DFT results

Compound; Space group; System; Functional; Remark; Density of states within about 0.2 eV of the Fermi energy [states/eV per atom]
Y6BiSe5; C2/m, no. 12; (010) slab, t_film = 12.3 Å; BEEF-vdW; -; 0.514
ScZnIn; P63mc, no. 186; -; optB86b-vdW; -; 0.257
Y3NiGa3Si2; P-62m, no. 189; (10-10) slab, t_film = 5.9 Å; HSE06; -; 0.237
eta-AuSn4; Ccce; (010) surface, 5.9 Å film; HSE06; doubtful; 0.419